Simulation summary

At the r2SCAN level, ZrAl3 in I4/mmm (D023 structure, in tension along [110], other stresses relaxed) shows a bond distance r_Zr–Al (bond with the largest elongation, ε<sub>tensile</sub> = 12.5%) of 3.186 Å, a bond distance r_Zr–Al (bond with the largest elongation, ε<sub>tensile</sub> = 15%) of 3.257 Å, a bond distance r_Zr–Al (bond with the largest elongation, ε<sub>tensile</sub> = 17.5%) of 3.328 Å and a bond distance r_Zr–Al (bond with the largest elongation, ε<sub>tensile</sub> = 20%) of 3.399 Å.